4H-SiC (P63mc), Ca on C's site, 4H polytype, hexagonal (h) C site, charge +3, 1 unpaired electron, Ca relaxed off the site, no free-carrier scattering, 1e20 defects/cm³, averaged over directions
functional: r²SCAN + T-matrix and Boltzmann transport
remark: this method missed its lab check on dopants that give free carriers; the defect's scattering is probably a little low; leaves out scattering by the defect's spin or reorientation; may not be converged in the phonon mesh; rough, as its electronic state depends on the k-points
lattice thermal conductivity at 200 K: 209 W/(m K)
lattice thermal conductivity at 400 K: 104 W/(m K)
lattice thermal conductivity at 600 K: 76.0 W/(m K)

AlSb (F-43m), interstitial Fe, neutral, 2 unpaired electrons, 1e20 defects/cm³
functional: r²SCAN + T-matrix and Boltzmann transport
remark: this method missed its lab check; leaves out scattering by the defect's spin or reorientation
lattice thermal conductivity at 200 K: 47.3 W/(m K)
lattice thermal conductivity at 400 K: 26.5 W/(m K)
lattice thermal conductivity at 600 K: 18.1 W/(m K)

elemental silicon-I, interstitial Co atom (Co_i), 1 × 10^20 defects per cm^3, each with charge +1 and 2 unpaired electrons, no phonon scattering by free carriers
functional: HSE06 (partly with r²SCAN force constants) + T-matrix and Boltzmann transport
remark: the same calculation in r2SCAN missed its lab check on dopants that give free carriers; leaves out scattering by the defect's spin or reorientation
lattice thermal conductivity at 200 K: 141 W/(m K)
lattice thermal conductivity at 400 K: 73.1 W/(m K)
lattice thermal conductivity at 600 K: 50.4 W/(m K)

IGZO (R3m), Ce substitutional on Ga (Ce_Ga), ordered approximant, 1e20 defects/cc, each with charge +1, excl. free-carrier scattering, directional avg.
functional: PBEsol (partly with r²SCAN force constants) + T-matrix and Boltzmann transport
remark: the same calculation in r2SCAN missed its lab check on dopants that give free carriers; the defect's scattering is probably a little low; the real, disordered material conducts heat much less well
lattice thermal conductivity at 200 K: 29.1 W/(m K)
lattice thermal conductivity at 400 K: 13.4 W/(m K)
lattice thermal conductivity at 600 K: 8.84 W/(m K)

cubic diamond (carbon), substitutional Se atom (Se_C), charge state +1, 1 unpaired electron, free-carrier scattering neglected, defect concentration 1 × 10²⁰ cm⁻³
functional: HSE06 (partly with r²SCAN force constants) + T-matrix and Boltzmann transport
remark: the same calculation in r2SCAN missed its lab check on dopants that give free carriers; leaves out scattering by the defect's spin or reorientation; from a small supercell, whose images affect the defect strongly
lattice thermal conductivity at 200 K: 592 W/(m K)
lattice thermal conductivity at 400 K: 376 W/(m K)
lattice thermal conductivity at 600 K: 361 W/(m K)

monoclinic HfO2 (P21/c), Cu on Hf's site, charge -2, 1 unpaired electron, Cu relaxed off the site, no free-carrier scattering, 1e20 defects/cm³, averaged over directions
functional: HSE06 (partly with r²SCAN force constants) + T-matrix and Boltzmann transport
remark: the same calculation in r2SCAN missed its lab check on dopants that give free carriers; the defect's scattering is probably a little low; leaves out scattering by the defect's spin or reorientation; the host's anharmonic force constants fit less well than usual
lattice thermal conductivity at 200 K: 15.1 W/(m K)
lattice thermal conductivity at 400 K: 8.10 W/(m K)
lattice thermal conductivity at 600 K: 5.73 W/(m K)

zinc blende gallium monophosphide (F-43m), Cr substitutional on Ga (Cr_Ga), 1 × 10^20 defects per cm^3, each with charge -1 and 4 unpaired electrons, no phonon scattering by free carriers
functional: HSE06 (partly with r²SCAN force constants) + T-matrix and Boltzmann transport
remark: the same calculation in r2SCAN missed its lab check on dopants that give free carriers; the defect's scattering is probably a little low; leaves out scattering by the defect's spin or reorientation; rough, as its electronic state depends on the k-points
lattice thermal conductivity at 200 K: 40.4 W/(m K)
lattice thermal conductivity at 400 K: 24.0 W/(m K)
lattice thermal conductivity at 600 K: 17.7 W/(m K)

alpha-gallium sesquioxide, As substitutional on O (As_O), charge state +5, off-site As (interstitial–vacancy-like), free-carrier scattering neglected, defect concentration 1×10²⁰ cm⁻³, directionally averaged
functional: r²SCAN + T-matrix and Boltzmann transport
remark: this method missed its lab check on dopants that give free carriers; the defect's scattering is probably a little low; rough, as a distortion around the defect is nearly unstable
lattice thermal conductivity at 200 K: 11.7 W/(m K)
lattice thermal conductivity at 400 K: 7.35 W/(m K)
lattice thermal conductivity at 600 K: 5.52 W/(m K)